DFT results

PBE0 predicts that α-NaAlO2 has a calculated band gap of 7.6 eV.

r2SCAN meta-GGA predicts that Fe2SiO4 [R3m] has a calculated band gap of 0.6 eV.

r2SCAN+rVV10 gives KH4BO4 [I-4, No. 82] a calculated band gap of 5.7 eV.

HSE06 hybrid DFT predicts that BeSiO3 [Aem2, No. 39] has a calculated band gap of 7.5 eV.

HSE06 hybrid DFT gives BeCrO3H [P-3m1, No. 164] a calculated band gap of 4.2 eV.

r2SCANh gives ZnWO4 (zinc tungsten oxide) [P2/c, No. 13] a calculated band gap of 4.2 eV.

r2SCAN+U gives Ni2SiO4 [P-3, No. 147] a calculated band gap of 3.6 eV.

DD-r2SCANH with spin-orbit coupling gives BaZnF4 [Cmc21] a calculated band gap of 10.3 eV.